DFT-PBE predicts that Sb2TiAlO6 (Pmm2) (pressure: 2.5 GPa) has an electronic DOS in a window of about ±0.2 eV centered on the Fermi energy of 0.247 states/eV per atom, a spin polarization P close to the Fermi level of 46.22 % and a largest single-site spin moment (m_max) of 0.441 Bohr magnetons.
DFT-PBEsol gives In2NSb (Cm) (ε_[100] = -2.4%, uniaxial) (remark: doubtful: the average over energy may be far from the value at the Fermi level itself, and can even change the other way) an electronic DOS in a window of about ±0.2 eV centered on the Fermi energy of 0.183 states/eV per atom.